Computed values

compound  case  method  remark  result
amorphous oxide of Ga and Zn in the atomic ratio 5:1  Zn atom (neighbours O at 1.96, 1.96, 2.00 and 2.12 Å; H at 1.93 Å; nearest metal Ga at 2.83 Å; 1.93 Å from the defect) at interstitial H (charge 0; as H on metal; nearest metals Zn at 1.9 Å, Ga at 2.2 Å, Ga at 2.8 Å, Ga at 2.9 Å and Ga at 3.0 Å)  LAK on r²SCAN geometries  a learned potential made the glass; the isotropic part lacks core polarization; this form is never the stable one in HSE06  ⁶⁷Zn isotropic hyperfine parameter A_iso -36.7 MHz; zinc-67 principal hyperfine parameter A of smallest magnitude -28.2 MHz; intermediate-magnitude principal component of the zinc-67 hyperfine interaction -36.9 MHz; largest-magnitude principal value of the ⁶⁷Zn hyperfine tensor -45.1 MHz
Si–Si bond rupture in aqueous medium with HF₂⁻ as the etching species (silicon represented by the cluster SiH₂(OH)–Si(OH)₃)  3 extra explicit H2O, [etchant] = 1 M, associative pathway  r²SCAN-D4/SMD//B3LYP-D4  this method missed its lab check; the change with temperature is unreliable; B3LYP-D4 and ωB97M-V disagree, so the saddle may be misplaced  log10 of the Eyring rate constant per bond (s⁻¹) at 80 °C and 1 M etchant -1.7
Ru(acac)3(ads) on Ru(0001)  acac: acetylacetonate  detailed balance with unit sticking on optB88-vdW//rev-vdW-DF2  the same calculation in rev-vdW-DF2 missed its lab check on binding energies; an adsorbed state has a lower form, perhaps behind a barrier  lg(k_des/s⁻¹) at T = 200 °C -10.4; lg(k_des/s⁻¹) at T = 300 °C -4.6; lg(k_des/s⁻¹) at T = 400 °C -0.5
reaction [Co(H₂O)₆]³⁺ + C₃H₂O₄²⁻ ⇌ [Co(C₃H₂O₄)(H₂O)₄]⁺ + 2 H₂O in aqueous solution  ligand, in any protonation state: malonate  ωB97M-V/SMD//B3LYP-D4 with 12 explicit outer waters plus a DLPNO-CCSD(T) correction found without them  the same calculation in ωB97M-V/SMD missed its lab check; the method's mean absolute error on like measurements is 2.3 log units; a structure keeps a stray imaginary mode  log10 of the association constant at 25 °C 18.8
second transition state for Si–N bond breaking in SiCN wet etching by aqueous HF with H₃O⁺ (cluster model Si(NH₂)₃-NHCH₃)  3 further explicit waters, etchant at 1 mol/L, its parts already together, associative path; at this point: 3 H transfers  B3LYP-D4/C-PCM  -  silicon–nitrogen separation along the bond to the leaving group 1.893 Å; imaginary-mode frequency νi (magnitude) 630 cm^-1
hydroxylated (1̄11)-oriented monoclinic ZrO₂ surface with 4.5 × 10¹⁴ bridging OH/cm²  band of the rock of CH3 bonded to Si (the highest in wavenumber of 3 such; 3 modes per cell) at the reacting site after the step O-H* + SiMe3(NMe2) → O-SiMe3* + HNMe2, 1.3 nm² supercell  r²SCAN+rVV10  such values missed their lab check in r2SCAN+rVV10; the product may have lower forms  intensity-weighted harmonic frequency ΣI_iω_i/ΣI_i 855 cm^-1; harmonic wavenumber with deuterium substituted for hydrogen 736 cm^-1
stepped H-covered Si(001)-(2×1) with SB steps of the rebonded type  reaction H(g) + H* → H2(g) (abstraction by a radical) at a surface Si atom that is rebonded to a step, surface cell area 4.73 nm²  r²SCAN+rVV10  this method missed its lab check on barriers; no saddle was found  energy barrier measured from the start of the path 0.00 eV
an O vacancy in amorphous InGaZnO4 (cooled at 270 K/ps)  168-atom sample no. 8  HISS + transition-state theory with r²SCAN prefactors  a learned potential made the glass; not checked against measurements; corrected for the glass's own relaxation  activation energy of the defect diffusion coefficient, charge +2, 100–400 °C 1.27 eV; log10 of the diffusion pre-exponential factor D0 in cm²/s, charge state +2, 100 to 400 °C -2.0
dehydrated amorphous SiO₂ with 1.4 free OH groups per nm² and strained, exposed Si atoms  reaction SiMe3(NMe2) → SiMe3* + NMe2* (opening one of the surface's Si-O bonds; SiMe3(NMe2) = (dimethylamino)trimethylsilane), 1.45 nm² surface unit cell  optB88-vdW//r²SCAN+rVV10  not checked against measurements; one patch of a glass that a learned potential made; the slab has a lower form  energy change of reaction from isolated reactants to adsorbed products -3.58 eV
[11̄00](224̄1) symmetric tilt GB (tilt axis, then GB plane) in hcp Hf  -  r²SCAN + Landauer transport  this method missed its lab check; may depend on the cell's size  areal resistance 1.11 fΩ m²; mean electron reflection probability 36.6 %; areal Landauer conductance 0.3285 ×10¹⁵ S/m²
the gas-phase dissociation WCp2H2⁺ → WCp2H + H⁺  -  ωB97M-V//ωB97X-D3(BJ)  not checked against measurements  dissociation energy D_0 10.50 eV
gas-phase ion-pair dissociation e⁻ + HfCl₂(OH) → HfCl(OH)⁺ + Cl⁻ + e⁻  -  CCSD(T)//ωB97X-D3(BJ)  not checked against measurements  thermodynamic threshold energy at 0 K 8.70 eV
4H-SiC  interstitial Na (Naᵢ) diffusion, path: the lowest for long-range travel within one plane, charge +1  HSE06  not checked against measurements  migration energy 2.89 eV; ΔVm (> 0 if the migration barrier rises under compression) 3.4 Å³; dE_m/dε for in-plane biaxial strain, (001) plane (ε > 0 in tension) 110 meV/%; lower limit over orientations of the slope of hopping barrier versus tensile strain, uniaxial loading along [100] 31 meV/%; max. dE_m/dε over orientations (uniaxial stress ∥ [100], tensile ε > 0) 55 meV/%
amorphous In-Ga-Zn-O (In:Ga:Zn = 3:1:1)  Zn atom (bonded to 4 O; 3.13 Å from the defect) at interstitial H (charge +1; as a hydroxyl; nearest metals In at 2.4 Å, In at 2.5 Å, In at 2.6 Å, Ga at 3.1 Å and In at 3.1 Å)  r²SCAN  not checked against measurements; a learned potential made the glass; without the cell's charged background, about 0.2 eV higher per unit of positive charge; with the core hole its sign may differ  ΔEB(Zn 1s, initial state) with respect to the pristine-film Zn average 0.30 eV; initial-state zinc 1s core-electron binding energy minus that of the same atom without the defect 0.03 eV
the aqueous cleavage of the Si-H bond of Si(SiH3)(NH2)(OH)-H (a cluster model of silicon with nitrogen) by OH⁻  3 further explicit waters, etchant at 1 mol/L, associative path  LC-ωPBE-D3(BJ)/SMD//B3LYP-D4  this method missed its lab check  free energy of activation ΔG_act (25 °C, max. rise from reactants or any prior minimum) 46.7 kJ mol⁻¹; log10 of the Eyring rate constant per bond (s⁻¹) at 25 °C and 1 M etchant 4.6
wurtzite ZnO doped with Si (2.08% of cation sites), charge-compensated by cation vacancies (2.08% of cation sites)  σ = 0, monodomain, single SQS configuration, Zn₄₆SiO₄₈  GGA-PBEsol  not checked against measurements  e33 1.21 C m⁻²; e31 -0.64 C m⁻²; e15 -0.48 C m⁻²; e31,f -1.23 C m⁻²
clean RuAl(110) slab  surface Ru atom (bonded to 6 Al and 4 Ru, and to N of the adsorbate; 0.1 Å above the adsorbate-free surface's top heavy atom) beside intact adsorbed NH3, at a coverage of 1.00/nm²  r²SCAN+rVV10  -  minimum Ru–Al bond length 2.58 Å; longest Ru–Al bond length 2.66 Å; shortest Ru–Ru bond length 3.01 Å; maximum bond distance r_max(Ru–Ru) 3.07 Å; distance from surface Ru to the bonded N atom of the adsorbate 2.22 Å
zinc-blende Ge₀.₅Si₀.₅  W interstitial defect (Wᵢ)  DD-RSH-CAM  a lower state may be missing; this method missed its lab check  maximum stable charge state 1 e; lower limit of the stable charge states 0.00 e
adsorbate-free Pt(111)  one impact of a neutral 6.8 eV Xe atom, 30° off-normal incidence, aimed along a line 1.34 Å from one top-layer Pt atom and 1.09 Å from another, substrate temperature 0 K, depths relative to the highest substrate atom, negative above it  r²SCAN molecular dynamics  one trajectory, not a mean  rise in potential energy 1.3 fs into the simulation -0.06 eV; rise in potential energy 24 fs into the simulation -0.11 eV; rise in potential energy 44.4 fs into the simulation -0.11 eV; rise in potential energy 64.9 fs into the simulation 0.23 eV; rise in potential energy 87.4 fs into the simulation 2.80 eV; rise in potential energy 93 fs into the simulation 3.15 eV
clean Ru(0001) vs. SiOCH modelled as methylated a-SiO₂ with 2.8 Si-CH₃/nm² and 1.4 OH/nm²  initial uptake of bis(ethylcyclopentadienyl)ruthenium after the inhibitor diethyl disulfide (100 Pa; a layer with a one-molecule gap in each cell wherever it stays), gas-phase precursor at a pressure of 10 Pa  transition-state theory on optB88-vdW//r²SCAN+rVV10 (no better than guessing on published processes)  r2SCAN+rVV10 missed its lab check on sticking probabilities; first steps on ideal surfaces, not a film's selectivity; one patch of a glass that a learned potential made; the limits are for a further step that takes 1 s or no time; the slab may have a lower form; this approach missed its lab check on selectivity; uptake on Ru(0001) is rough; uptake on SiOCH may be too high  lower limit of log10 r_uptake(Ru(0001)) − log10 r_uptake(SiOCH) at 150 °C 14.4; upper end of the range of log10(rate on Ru(0001) / rate on SiOCH) for uptake at 150 °C 18.1
cleavage of hydrogen from surface-bound CH₃CHCHC, with CH₂CHCHC and H both staying adsorbed, on Mo₃Si(110) terminated by silicon  -  optB88-vdW//rev-vdW-DF2  the same calculation in rev-vdW-DF2 missed its lab check  activation energy (Ea) relative to the adsorbed reactant state 1.24 eV
isolated Mo adatom on clean, distorted cubic TaN(100)  no reaction with the surface  RPBE  the same calculation in r2SCAN+rVV10 missed its lab check; rests on an intact structure that is metastable against reacting with the surface; a soft, vacancy-free slab, unlike the real crystal  binding energy relative to the free atom (positive = bound) 2.61 eV
the gas-phase dissociative ionization e⁻ + Si(nPr)Cl3 → Si(nPr)Cl2⁺ + Cl + 2 e⁻  -  B2GP-PLYP-D3(BJ)//ωB97X-D3(BJ)  not checked against measurements  thermodynamic threshold energy at 0 K 11.73 eV
conversion of Ni(cyclo[CCHCHCHCH])* to Ni* and cyclo[CCHCHCHCH]* on NiAl(110) with both Al and Ni in the terminating layer  -  rev-vdW-DF2  this method missed its lab check; no saddle was found on the path  barrier along the proposed path, relative to the adsorbed reactant 0.96 eV